Simulation summary

## chalcopyrite CuBSe2 (space group I-42d), Al substituting for Cu, 1 in 10
rMS-RPBEl results
calculated max. energy gap near E_F: 1.041 eV
calculated gap between the highest occupied and lowest unoccupied levels: 0.000 eV

## K2CaMgAs2 (space group P-4m2), Si substituting for As, 1 in 8
HSE results
calculated max. energy gap near E_F: 0.918 eV
calculated gap between the highest occupied and lowest unoccupied levels: 0.918 eV
total magnetic moment per cell: 1 μB
largest single-site spin moment (m_max): 0.214 μB

## Zr6C3N (space group C2)
DFT-LDA results
remark: doubtful: it includes the strain energy of another functional's geometry
ΔE_f: -1.09 eV per atom

## VPd11 (space group #65), (010) surface, 11.6 Å thick film
HSEsol results
remark: doubtful: it includes the strain energy of another functional's geometry
surface energy: 1.74 J/m2

## La2AuP2O (space group #12), (110) surface, 11.9 Å thick film
vdW-DF-C09 results
ionisation energy: 2.79 eV

## Cs5CuO2Te (space group #123), Zn substitutional on Cu, substitution level 1/4
r²SCAN+D3(BJ)-ATM results
remark: doubtful: it includes the strain energy of another functional's geometry
substitution energy E_sub: 0.18 eV

## Sc5GeSe2S3 (space group #12)
r²SCAN results
volume: 20.7 Å³ per atom

## InNiO3 (space group R3c), Sn substituting for Ni, 1 in 8
mBEEF results
remark: doubtful
total magnetic moment per cell: 8 μB

## GeSi3 (space group #115), (100) surface, 13.6 Å thick hydrogen-passivated film
HSE results
nucleus-to-nucleus film thickness excluding hydrogen atoms: 11.66 Å
smallest separation between two non-hydrogen atoms: 2.349 Å

## WTi3C4 (space group #139)
r²SCAN results
mean density of states in a window of roughly ±0.2 eV centred on E_F: 0.278 states/eV per atom

## Ta3NbC2N2 (space group #156), neutral N vacancy (next to 4 Ta), 32-atom simulation cell, with respect to the elemental phases
MS-B86bl results
defect formation enthalpy ΔH_f: 1.65 eV

## SnClBr (space group Pnma)
DD-r²SCANH results
calculated max. energy gap near E_F: 4.008 eV
calculated gap between the highest occupied and lowest unoccupied levels: 4.008 eV

## SiSe (silicon monoselenide) (space group #36)
r²SCAN+D3(BJ) results
volume: 24.3 Å³ per atom

## In2Al5As6Sb (space group #8), neutral As vacancy (site 1 of 6), 42-atom simulation cell
GGA-PBEsol results
remark: doubtful
total magnetic moment per cell: 0.982 μB

## Eu2Zn4Si3Ge (space group #38)
GGA-PBEsol results
bulk elastic modulus: 78 GPa

## hcp titanium, substitutional Ga dopant, substitution level 1/36
rev-vdW-DF2 results
mean density of states in a window of roughly ±0.4 eV centred on E_F: 1.299 states/eV per atom

## HfNb2Mo8 (space group #12), (100) surface, 7.8 Å thick film
r²SCAN+rVV10+SOC results
mean density of states in a window of roughly ±0.2 eV centred on E_F: 0.920 states/eV per atom

## Co3Ni5 (space group P2/m)
SCAN+rVV10 results
mean density of states in a window of roughly ±0.4 eV centred on E_F: 0.891 states/eV per atom
spin polarization near E_F: -69.63 %
largest single-site spin moment (m_max): 1.968 μB

## LiNbOsSn (space group #216), (110) surface, 8.9 Å thick film
rev-vdW-DF2 results
calculated E_g: 0.00 eV

## B2 CoGa (space group Pm-3m), Pb substituting for Ga, 1 in 16
GGA-PBEsol results
mean density of states in a window of roughly ±0.4 eV centred on E_F: 0.616 states/eV per atom
spin polarization near E_F: 11.51 %
total magnetic moment per cell: 3.011 μB
largest single-site spin moment (m_max): 0.243 μB

## CoNiAl2 (space group #123)
rVV10 results
mean density of states in a window of roughly ±0.4 eV centred on E_F: 0.488 states/eV per atom
spin polarization near E_F: 13.57 %
largest single-site spin moment (m_max): 0.544 μB
magnetocrystalline anisotropy energy (MAE, easy axis positive): -0.001 meV per atom
magnetocrystalline anisotropy energy per unit volume (positive values favor an easy axis): -0.007 MJ/m³
m_L (most magnetic element): 0.017 μB

## Fe2Co3Pt2Ni (space group #5), Ag substitutional on Ni, substitution level 1/4
HSE results
remark: doubtful: the cells may be in different spin or electronic states, so their differences needn't come from the stated change
mean density of states in a window of roughly ±0.4 eV centred on E_F: 0.348 states/eV per atom
spin polarization near E_F: -48.10 %
total magnetic moment per cell: 53.86 μB
largest single-site spin moment (m_max): 3.403 μB

## AgSi2Bi3 (space group #9)
PET-OMAD-S (machine-learned potential) results
bulk elastic modulus: 43 GPa

## YScGa2N4 (space group #10), neutral Y vacancy, 32-atom simulation cell, with respect to the elemental phases
r²SCAN results
defect formation enthalpy ΔH_f: 8.20 eV